* gas-phase reaction HfMe → Hf + Me: ωB97M(2)//PBE0-D3(BJ) (remark: not checked against measurements; spin-orbit coupling is treated only roughly) bond dissociation enthalpy at 298 K 269.5 kJ/mol
* vacuum-separated Hf0.5Zr0.5O2 (001) slab containing 6 cation planes and constructed from the antipolar orthorhombic structure (space group Pbca), -3% equibiaxial strain, adsorbate-free, plane-by-plane Hf/Zr alternation, hkl relative to a 10.0 × 5.2 × 5.1 Å cell: one-shot HSE06 on r2SCAN+rVV10 orbitals and geometries (remark: not checked against measurements; the k-mesh can miss a band edge) ionisation energy (mean of both faces) 7.65 eV, electron affinity (mean of both faces) 2.71 eV, computed band gap (counting any surface states) 4.94 eV
* diamond-cubic germanium, substitutional Cu impurity (CuGe): DD-RSH-CAM distance from the Cu atom to its nearest neighbour, Ge (charge -1) 2.29 Å, displacement of the Cu atom from the lattice site (charge -1) 0.03 Å, distance from the Cu atom to its nearest neighbour, Ge (charge -2) 2.29 Å, displacement of the Cu atom from the lattice site (charge -2) 0.05 Å
* a-InGaO (In:Ga = 1:1), O atom (bonded to 3 Ga; 3.03 Å from the defect) at an O vacancy (charge +2; the missing O was bonded to 1 In and 2 Ga; nearest metals Ga at 1.7 Å, Ga at 1.8 Å, In at 2.1 Å, Ga at 3.0 Å and Ga at 3.2 Å): LAK on r2SCAN geometries (remark: such values missed their lab check; a learned potential made the glass) quadrupole coupling C_Q of ¹⁷O 5.34 MHz
* cubic indium(III) oxide, P substituting for O (PO), N↑ − N↓ equivalent to 1 μB at q = +2 and 0 μB at q = +1: DD-r2SCAN (remark: it has rearranged away from the named sites; one charge is never the lowest (negative U); the host also self-traps holes; from an extrapolated curve; such barriers missed their lab check, and real ones can be far lower) classical capture barrier from the configuration-coordinate curves (hole capture at charge +1) 0.55 eV
* Si(111) surface with each topmost Si atom bonded to one H atom, etch step (*Si)GeHF2 + HF(g) + H2O(g) → *SiH + GeHF3(g) + H2O(g) (HF breaking the last Ge-Si back bond, with H2O as the proton's relay), computational cell spanning 1.15 nm² in the surface plane: HSE06-D3(BJ)//r2SCAN+rVV10 with a ωB97M-V cluster correction (remark: not checked against measurements) co-adsorption energy of both molecules before reaction (negative if bound) -0.84 eV, reaction energy (from the separated reactants to the separated products) -0.05 eV, reaction energy (from the separated reactants to the adsorbed products, before desorption) -0.45 eV, desorption energy of both gaseous products 0.40 eV
* amorphous InGaZnO4 (cooled at 3 K/ps), O atom (bonded to 1 In, 1 Ga and 1 Zn at 1.81 to 2.03 Å), defect-free, quenched sample 4: HSE06 on r2SCAN geometries (remark: such values missed their lab check; a learned potential made the glass) quadrupole coupling C_Q of ¹⁷O 5.68 MHz
* F at the Σ3 (112)[1-10] twin (coherent, symmetric tilt) in bcc Mo, interstitial occupancy, solute areal density of 2.74×10¹⁴ cm⁻²: r2SCAN + Landauer transport (remark: this method missed its lab check on pure metals' clean boundaries; may not be converged) specific resistance added to the clean boundary's 0.275 fΩ m², specific resistance 0.929 fΩ m², mean electron reflection probability 52.7 %, Landauer conductance per area 0.5675 ×10¹⁵ S/m²